compound & system & method & remark & upper-limit estimate of log10(k_∞ / s⁻¹) at T = 200 °C & upper-limit estimate of log10(k_∞ / s⁻¹) at T = 300 °C & upper-limit estimate of log10(k_∞ / s⁻¹) at T = 400 °C \\
\hline
gas-phase reaction SbMe2(OiPr) → SbMe2 + OiPr & - & a collision-limit estimate on ωB97M(2)//PBE0-D3(BJ) & not checked against measurements & -14.7 & -8.7 & -4.6 \\
the gas-phase reaction PH2(OEt) → PH2 + OEt & - & a collision-limit estimate on PBE0-D3(BJ) & not checked against measurements & -15.1 & -9.1 & -4.9 \\
the gas-phase reaction GeH2 → GeH + H & - & a collision-limit estimate on PBE0-D3(BJ) & not checked against measurements & -14.8 & -9.4 & -5.6 \\
the gas-phase reaction [ZnMe(NEtMe)]2 → 2 ZnMe(NEtMe) & - & a collision-limit estimate on ωB97M-V//PBE0-D3(BJ) & not checked against measurements & 5.6 & 8.1 & 9.8 \\
gas-phase reaction IrCp(CO)(PEt3) → IrCp(CO) + PEt3 & - & a collision-limit estimate on ωB97M(2)//PBE0-D3(BJ) & not checked against measurements; a ground state's spin is unsure & -16.4 & -10.0 & -5.4 \\
the gas-phase reaction Si(iPr)F3 → SiF3 + iPr & - & a collision-limit estimate on ωB97M-V//PBE0-D3(BJ) & not checked against measurements & -24.2 & -16.5 & -11.1 \\
gas-phase reaction HfCp2(OEt)2 → HfCp2(OEt) + OEt & - & a collision-limit estimate on PBE0-D3(BJ) & not checked against measurements & -22.6 & -15.0 & -9.7 \\
gas-phase reaction Hf(MeCp)Cl3 → Hf(MeCp)Cl2 + Cl & - & a collision-limit estimate on ωB97M-V//PBE0-D3(BJ) & not checked against measurements & -36.9 & -27.5 & -20.9 \\
gas-phase reaction SnCl3(NMe2) → SnCl2(NMe2) + Cl & - & a collision-limit estimate on CCSD(T)//PBE0-D3(BJ) & not checked against measurements & -17.9 & -11.7 & -7.3 \\
gas-phase reaction ZrF4(NH2Me) → ZrF4 + MeNH2 & - & a collision-limit estimate on PBE0-D3(BJ) & not checked against measurements & 6.5 & 8.4 & 9.8 \\
gas-phase reaction SbMe2(iPr) → SbMe2 + iPr & - & a collision-limit estimate on CCSD(T)//PBE0-D3(BJ) & not checked against measurements & -5.5 & -1.1 & 2.0 \\
the gas-phase reaction Ti(nBu)Cl3 → TiCl3 + nBu & - & a collision-limit estimate on PBE0-D3(BJ) & not checked against measurements & -2.6 & 1.3 & 4.0 \\
gas-phase reaction SnMe3(NHiPr) → SnMe3 + NHiPr & - & a collision-limit estimate on ωB97M(2)//PBE0-D3(BJ) & not checked against measurements & -14.0 & -8.1 & -3.9 \\
gas-phase reaction Hf(OMe)3(OtBu) → Hf(OMe)2(OtBu) + OMe & - & a collision-limit estimate on ωB97M-V//PBE0-D3(BJ) & not checked against measurements & -33.2 & -23.8 & -17.2 \\
the gas-phase reaction GeF2Cl2 → GeFCl2 + F & - & a collision-limit estimate on CCSD(T)//PBE0-D3(BJ) & not checked against measurements & -38.7 & -28.9 & -22.0 \\
gas-phase reaction ZrCp(NEtMe)3 → ZrCp(NEtMe)2 + NEtMe & - & a collision-limit estimate on r²SCAN-D4//PBE0-D3(BJ) & not checked against measurements & -14.5 & -8.5 & -4.2 \\
gas-phase reaction AlH2(NH2) → AlH2 + NH2 & - & a collision-limit estimate on CCSD(T)//PBE0-D3(BJ) & not checked against measurements & -32.2 & -23.4 & -17.3 \\
gas-phase reaction MoCpMe(CO)3 → MoCpMe(CO)2 + CO & - & a collision-limit estimate on ωB97M-V//PBE0-D3(BJ) & not checked against measurements & 2.4 & 5.2 & 7.1 \\
gas-phase reaction CuCp(OH2) → CuCp + H2O & - & a collision-limit estimate on ωB97M-V//PBE0-D3(BJ) & not checked against measurements & 7.4 & 9.0 & 10.0 \\
gas-phase reaction Pt(acac)2 → Pt(acac) + acac & acac: acetylacetonato & a collision-limit estimate on PBE0-D3(BJ) & not checked against measurements & -28.2 & -19.4 & -13.1 \\
the gas-phase reaction Y(thd)3 → Y(thd)2 + thd & thd: 2,2,6,6-tetramethyl-3,5-heptanedionato & a collision-limit estimate on ωB97M-V//PBE0-D3(BJ) & not checked against measurements; the functionals disagree widely; the program warned about an electronic state & -41.3 & -30.4 & -22.7 \\
gas-phase reaction Si(NC4H8)(OMe)3 → Si(OMe)3 + NC4H8 & NC4H8: pyrrolidino & a collision-limit estimate on r²SCAN-D4//PBE0-D3(BJ) & not checked against measurements & -22.3 & -14.9 & -9.7 \\
gas-phase reaction NbF4(OH) → NbF4 + OH & - & a collision-limit estimate on PBE0-D3(BJ) & not checked against measurements & -27.0 & -19.2 & -13.7 \\
gas-phase reaction WCl5(OH) → WCl4(OH) + Cl & - & a collision-limit estimate on CCSD(T)//PBE0-D3(BJ) & not checked against measurements & -4.6 & -0.8 & 1.8 \\
gas-phase reaction Fe(CO)4(N2) → Fe(CO)4 + N2 & - & a collision-limit estimate on r²SCAN-D4//PBE0-D3(BJ) & not checked against measurements; a ground state's spin is unsure & 10.8 & 12.2 & 13.1 \\
the gas-phase reaction VBr4 → VBr3 + Br & - & a collision-limit estimate on ωB97M(2)//PBE0-D3(BJ) & not checked against measurements; the program warned about an electronic state & -12.6 & -7.4 & -3.7 \\
the gas-phase reaction Ti(OH)(OMe)3 → Ti(OMe)3 + OH & - & a collision-limit estimate on r²SCAN-D4//PBE0-D3(BJ) & not checked against measurements & -30.5 & -21.9 & -15.8 \\
the gas-phase reaction Sb(NHMe)3 → Sb(NHMe)2 + NHMe & - & a collision-limit estimate on ωB97M-V//PBE0-D3(BJ) & not checked against measurements & -8.8 & -3.9 & -0.5 \\
gas-phase reaction SeMe(iBu) → SeMe + iBu & - & a collision-limit estimate on ωB97M(2)//PBE0-D3(BJ) & not checked against measurements & -10.3 & -5.2 & -1.5 \\
gas-phase reaction IrCp(cod) → IrCp + cod & cod: 1,5-cyclooctadiene & a collision-limit estimate on ωB97M(2)//PBE0-D3(BJ) & not checked against measurements & -38.3 & -28.0 & -20.8 \\
the gas-phase reaction CoCp(C2H4)2 → CoCp(C2H4) + C2H4 & - & a collision-limit estimate on CCSD(T)//PBE0-D3(BJ) & not checked against measurements; a large T1 diagnostic & 6.4 & 8.6 & 10.1 \\
gas-phase reaction InMe(NMe2)2 → In(NMe2)2 + Me & - & a collision-limit estimate on r²SCAN-D4//PBE0-D3(BJ) & not checked against measurements & -6.2 & -2.0 & 1.0 \\